We ran r2SCAN with HSE06 band edges on Sr incorporated on the Cs sublattice (Sr_Cs) in CsLiCN2 [P2/c] and found that its zero-phonon line for hole capture in charge state 0 is 3.16 eV, its Franck–Condon shift for hole capture at charge 0 is 1.44 eV, its ⟨ħω⟩ (h⁺ capture, initial q = 0) is 34 meV, its classical hole capture barrier (q = 0) is 0.51 eV, its luminescence peak if a centre of charge 0 captures a hole radiatively is 1.72 eV and its free-to-bound emission linewidth at 300 K (hole capture in charge state 0) is 0.69 eV.

When Sr9Cu2Zn4O14(001) [C2/m] (top layer Zn, then O) is calculated with r²SCAN, the average surface stress (f_xx + f_yy)/2 (positive in tension) is 1.3 N/m.

When the (311) surface of TiV2O4 [Fd-3m] (ending in half a plane of V over 4 O, from the bulk band edges) is calculated with r2SCAN+U, the EA is 2.5 eV.

We ran r²SCAN on a random alloy of Ta3.75Nb1.25Si3 [I4/mcm] and found that its alloy formation energy relative to the end members is -1.2 meV per atom, its regular solution parameter Ω is -0.010 eV per shared site, its D_calc is 11.5 g/cm³ and its unit-cell volume increase over the Vegard value is 0.0 %.

When SrPtAs(10-12) [P63/mmc] (top layer PtAs, then 2 Sr) is calculated with r²SCAN, the surface relaxation Δz of the outer As atoms (relative to the slab center, outward positive) is -0.10 Å and the surface relaxation Δz of the outer Pt atoms (relative to the slab center, outward positive) is -0.27 Å.

When the (10-10) surface of Ba3YRu2O9 [P63/mmc] (ending in half a plane of Ba2Y2 over O, from the bulk band edges) is calculated with r²SCAN, the E_vac − E_VBM is 2.3 eV.

We ran r²SCAN on a randomly substituted solid solution of Rh0.5Fe1.5MnAl [I4mm] and found that its volume per atom is 13 Å3/atom.

When a neutral Cs vacancy defect (Vac_Cs) in CsAlF4 [P-62m] (Cs-rich) is calculated with r²SCAN, the formation energy E_f is 7.5 eV.